Computed values

crystal	symmetry	system	functional	remark	average DOS within approximately ±0.4 eV of the Fermi level [states/eV per atom]
cubic tantalum nitride	-	-	GGA-PBEsol	-	0.398
Mo4S5SeTe2	No. 156	at a pressure of 2 GPa	LDA	doubtful	0.102